First-principles data

formula  system  theory  remark  lattice thermal conductivity at 300 K with defect scattering from the mass difference only [W m-1 K-1]
3C-SiC  substitutional O impurity at the C site, net charge +1, 1 unpaired e⁻, 1E20 defects/cc, free-carrier scattering omitted  HSE06 (partly with r²SCAN force constants) + T-matrix and Boltzmann transport  the same calculation in r2SCAN missed its lab check on dopants that give free carriers; leaves out scattering by the defect's spin or reorientation  534